Calculated properties

When trigonal ZrNSe in P-3m1 is calculated with DFT (r2SCAN), the net magnetic moment μ is 0.0 Bohr magnetons per atom.
We ran DFT (r2SCAN) on cubic SrB6 in Pm-3m and found that its net magnetic moment μ is 0.0 Bohr magnetons per atom.
When orthorhombic BaTl2 in Imma is calculated with DFT (r2SCAN), the net magnetic moment μ is 0.0 Bohr magnetons per atom.
We ran DFT (r2SCAN) on tetragonal Cs4Na3NbAs4 in P-42m and found that its net magnetic moment μ is 0.0 Bohr magnetons per atom.
We ran DFT-PBEsol on cubic Mg2RhPt in Fm-3m and found that its net magnetic moment μ is 0.0 Bohr magnetons per atom.
We ran r2SCAN+rVV10 on cubic Cs2PdCl6 in Fm-3m and found that its net magnetic moment μ is 0.0 Bohr magnetons per atom.
We ran rev-vdW-DF2 on InSCl in R-3m and found that its net magnetic moment μ is 0.0 Bohr magnetons per atom.
When AuCu3-type YbSn3 is calculated with DFT (r2SCAN), the net magnetic moment μ is 0.0 Bohr magnetons per atom.
When orthorhombic ScOI in Pmmn is calculated with rev-vdW-DF2, the net magnetic moment μ is 0.0 Bohr magnetons per atom.
When monoclinic K3Au2(CN)2 in C2/m is calculated with DFT (r2SCAN), the net magnetic moment μ is 0.0 Bohr magnetons per atom.
We ran r2SCAN+rVV10 on hexagonal Li5Ir2PdPt2 in P-6m2 and found that its net magnetic moment μ is 0.0 Bohr magnetons per atom.
We ran r2SCAN+rVV10 on trigonal LiLaPo2 in P-3m1 and found that its net magnetic moment μ is 0.0 Bohr magnetons per atom.
We ran hybrid DFT (HSE06) on rhombohedral Rb2Pb2O3 in R-3m and found that its net magnetic moment μ is 0.0 Bohr magnetons per atom.
When monoclinic Tl2Pd5Te2Se4 in C2/m is calculated with DFT (r2SCAN), the net magnetic moment μ is 0.0 Bohr magnetons per atom.
We ran r2SCAN+D4 on orthorhombic ScSI in Pmmn and found that its net magnetic moment μ is 0.0 Bohr magnetons per atom.
When TaBe3B in Pm-3m is calculated with DFT (r2SCAN), the net magnetic moment μ is 0.0 Bohr magnetons per atom.